Simulation summary

Task: estimate the LAK result for RuOs3Al4 in Im-3m.
Answer: computed energy band gap 0.0 eV

Q: What does RPBE give for B11 ZrAg in P4/nmm, no. 129?
A: The computed energy band gap is 0.0 eV.